Computed values

| crystal | case | theory | result |
|---|---|---|---|
| [Pd(C<sub>6</sub>H<sub>5</sub>N<sub>3</sub>)(H<sub>2</sub>O)<sub>3</sub>]²⁺ complex in water | square planar, singlet, ligand bound by 1 ring N, protonated at ring N; ligand, in any protonation state: benzotriazole | B3LYP-D4/C-PCM with 12 explicit outer waters | mean coordination bond length ⟨Pd–N(ring)⟩ 1.985 angstrom; mean palladium–oxygen distance for inner-sphere water ligands 2.050 angstrom; number of hydrogen bonds accepted from the solute by outer-shell water molecules 7; hydrogen-bond number N<sub>HB</sub> (donor: outer waters, acceptor: solute) 1 |
| aqueous species Pd(C<sub>2</sub>H<sub>3</sub>N<sub>3</sub>)(OH)(H<sub>2</sub>O)<sub>2</sub>⁺ | square planar, singlet, ligand bound by 1 ring N, protonated at ring N; ligand, in any protonation state: 1,2,4-triazole | B3LYP-D4/C-PCM with 12 explicit outer waters | mean coordination bond length ⟨Pd–N(ring)⟩ 1.992 angstrom; ⟨r(Pd–O<sub>OH</sub>)⟩ 1.991 angstrom; mean palladium–oxygen distance for inner-sphere water ligands 2.077 angstrom; number of hydrogen bonds accepted from the solute by outer-shell water molecules 4; hydrogen-bond number N<sub>HB</sub> (donor: outer waters, acceptor: solute) 3 |